DFT results

According to r²SCAN, CaRuSn [P4/nmm] has a cell volume per atom of 24 Å³/atom. At the r²SCAN level, ScTe [P63/mmc] shows a density of states N(E) averaged over approximately E_F ± 0.4 eV of 0.654 states/eV per atom.